Computed values

HSE06 ΔSCF on r2SCAN geometries predicts that an Al-for-Zr substitution paired with an Y-for-Zr substitution (AlZr–YZr) in monoclinic zirconium(IV) oxide (P2_1/c) (charge -2, atom: Al with 6 O at 1.87 to 2.11 Å, part of the defect) (remark: such values missed their lab check, which had only other elements) has an Al 2p binding energy minus that of aluminum substituting for zirconium in charge state -1 of -0.35 eV.
r2SCAN+rVV10//rev-vdW-DF2 predicts that the elementary step Co(CO)3(NO)* → Co(CO)2(NO)* + CO* over the Si termination of CoSi2(111) in the presence of preadsorbed cobalt (5.4 atoms/nm²) (A = 1.12 nm²) (remark: the same calculation in rev-vdW-DF2 missed its lab check on clean surfaces' barriers; may include the slab's own magnetism; an adsorbed state may be short-lived; it may split as it lands; no saddle was found on the path; the top lies below the separated reactants or products) has a ΔE_max of the proposed path vs. adsorbed reactant of -0.03 eV.
binary-encounter-Bethe (BEB) theory on G0W0 levels//ωB97X-D3(BJ) gives gaseous Sn(NH2)3 (name: triamidotin) (remark: this method missed its lab check) a maximum total electron ionization cross section σ_max of 13.1 Å².
PBEsol on HSE06 geometries gives Ga on Ge's site next to Si on Ge's site in rutile GeO2 (P42/mnm) (charge +1, spin 1, about Cs symmetry, nucleus: Ge with 6 O at 1.82 to 1.98 Å, 1.98 Å from the atom with the most spin) (remark: not a gapped ground state in this method; the isotropic part lacks core polarization) a ⁷³Ge isotropic HF parameter a of 3.95 MHz and a b(⁷³Ge) (hyperfine tensor with A∥ = a + 2b) of 0.08 MHz.
r2SCAN on HSE06 geometries predicts that Cu on Ga's site in zinc-blende GaP (F-43m) (charge -1, spin 1/2, about C1 symmetry, nucleus: P with 4 Ga at 2.36 to 2.39 Å, 5.93 Å from the atom with the most spin) has a N↑ − N↓ in the atom's Voronoi cell of 0.033 electrons.
r2SCAN+rVV10 on r2SCAN geometries predicts that an Mo atom inserted into amorphous Hf2Si2O5N2 (EF halfway between the valence and conduction band edges) (remark: not checked against measurements; a learned potential made the glass) has a thermodynamically stable charge state of 2 e.
r2SCAN+rVV10 predicts that Al at the Rh(111)/bilayer graphene coincidence interface (area per solute 0.81 nm², commensurate at 13:16 surface cells, twist angle of 13.9°, in-plane strains of -1.6% and -1.6% in the graphene) (remark: the same calculation in r2SCAN missed its lab check; an idealized interface, with no sites tried inside the graphene; the host has moments that may be an artifact) has a change in Griffith work of interfacial separation per solute atom (Rice-Wang, negative if embrittling), solute on the rhodium fracture surface of 0.02 eV and a ΔW_sep per unit area, solute staying with the Rh slab on separation of 0.00 J m-2.
DFT (LDA) predicts that polar orthorhombic (Pca21) ZrO2 with Y on 6.25% of the cation sites and W on 3.12% of the cation sites (no applied stress, one SQS realization with cell contents Zr29Y2WO64) (remark: not checked against measurements) has a B_VRH of 217 GPa and a modulus of rigidity (Hill average) of 106 GPa.